formula	space group	case	theory	result	experiment
SbNH3Cl7	R3	-	r²SCAN+D4	calculated smallest valence-to-conduction band separation at the same k-point 2.57 eV	-
BeLiSbO3	P-1	-	r2SCAN	ΔHf -2.14 eV atom⁻¹	-
wurtzite-derived Zn2SbN3	-	-	r2SCAN	mass per unit volume 6.32 g/cm3; atomisation energy per atom 3.29 eV atom⁻¹	-
Mo3Te3S	R-3	-	r²SCAN+D4	net magnetization 0.00 Bohr magnetons per atom	-
CeKO2	R-3m	-	r2SCAN	calculated E_gap 0.57 eV	-
FeMgF6	P-1	element: Li	the filling of voids (a learned potential's choice of filling)	moles of Li atoms taken up per mole of host formula units 1	-
WAg2Br6	C2/m	-	r²SCAN+rVV10	mass per unit volume 5.92 g/cm3; decomposition energy ΔEd (compound minus competing phases) 99 meV atom⁻¹; atomisation energy per atom 3.03 eV atom⁻¹; electronic DOS g(EF) 0.40 per eV per atom	-
KAg	Pm-3m	-	PBE	mass per unit volume 3.47 g/cm3; atomisation energy per atom 1.61 eV atom⁻¹; electronic DOS g(EF) 0.19 per eV per atom	-
Na5Li(O2)3	P-62m	-	r2SCAN	mean atomic volume 11.7 A^3/atom	-
ordered Ga0.5Al0.5BO3	C2/c	-	r2SCAN	mass per unit volume 4.59 g/cm3; decomposition energy ΔEd (compound minus competing phases) 50 meV atom⁻¹; atomisation energy per atom 6.19 eV atom⁻¹	-
PtPd2S6	P-1	-	HSE06+D3	calculated smallest valence-to-conduction band separation at the same k-point 1.68 eV; mass per unit volume 6.09 g/cm3; decomposition energy ΔEd (compound minus competing phases) 33 meV atom⁻¹	-
Al2CuY	Cm	-	r2SCAN	mean atomic volume 17.9 A^3/atom	-
MgHf2CN2	P-3m1	-	HSE06	ΔHf -1.32 eV atom⁻¹	-
NbO2	P2_1/c	-	r²SCAN+D4	ΔHf -2.83 eV atom⁻¹	NbO2 (I41/a): formation enthalpy -796.2 kJ/mol (298 K)
Co4MgCu3O12	Im-3	-	r2SCAN	largest local moment 0.16 μB; saturation magnetization 0.07 T; magnitude of the spin polarization at the Fermi level 90 %; energy change from FM to the most stable non-FM ordering 5 meV per magnetic atom	-
Mo3As2	P4/m	-	r2SCAN	mean atomic volume 15.7 A^3/atom	-